compound, space group, functional, average electron effective mass [m_0]
K4AgAuP2, Cm, PBEsol, 0.29